Computed values

Formula  Space group  Theory  λ_e-ph  Electron mean free path (EMFP) at 300 K [nm]
TiW3  #63  r2SCAN  0.523  7.226